First-principles data

At the rev-vdW-DF2 level, H2O on the (0001) surface of ruthenium precovered with 2.0 CH2CHCHCH2 species per nm² (slab area 1.02 × 10⁻¹⁴ cm² per cell) shows a shortest bond from adsorbate O to surface Ru of 2.36 Å and a O-H bond length within the adsorbate of 0.98 Å.